Calculated properties

ωB97X-D3(BJ) predicts that the transition state for the oxidative addition reaction Pt(CH3)2(CO) + N2H4 → Pt(CH3)2(NH2)2(CO) in the gas phase (singlet reaction channel) (remark: spin-contaminated) has an interatomic distance of the N–N bond undergoing cleavage of 2.02 Å, a Mayer BO (N-N, breaking) of 0.57, a d(Pt-N), shorter forming bond of 2.10 Å, a Mayer bond index of the shorter forming Pt–N bond of 0.55, a transition-state Pt-N separation for the longer forming bond of 2.23 Å and a longer forming Pt-N bond, Mayer bond order of 0.46.